compound, symmetry, system, theory, remark, result
GeS4Sb2, I-4m2, -, PET-MAD-S 1.6 (machine-learned potential), -, frequency of the lowest Γ-point optical mode (negative values denote imaginary frequencies) -196.2 cm-1
BInPSb, R3m, at 3 GPa, PBEsol, without LO-TO splitting, highest optical phonon frequency at Γ 702 cm-1